DFT results

## Ba4SSe3 (space group Cmmm, #65), +2.4% equibiaxial strain in (100)
HSE06 results
calculated band gap: 2.9 eV

## CdMnTe2 (space group Pmm2, #25)
LDA results
remark: not the ground state
largest spin moment on one atom: 4.256 μB
hole mass (harmonic mean over directions): 0.154 m_e

## CaAuAs (space group P6_3mc, #186)
LDA results
lowest optical phonon at the zone centre (negative if imaginary): 58.74 cm⁻¹

## Au2MnGeS4 (space group I-4)
LDA results
largest spin moment on one atom: 3.940 μB

## Ti3TaAl4 (space group C2/m, #12)
HISS results
volume: 16 Å³/atom

## NaAgCdS2 (space group P3m1)
PET-OMat-S (machine-learned potential) results
formation energy: -0.6 eV/atom

## AgCuPS4 (space group I-4, #82), -4.5% equibiaxial strain in (001)
PET-OMAD-S (machine-learned potential) results
volume: 20 Å³/atom

## Cu2InAlSe4 (space group I-4), -0.75% biaxial strain in the (001) plane
HSE06 results
calculated smallest direct gap: 1.514 eV
energy relative to the unstrained cell: 0.565 meV/atom
mean in-plane stress, positive in tension: -0.527 GPa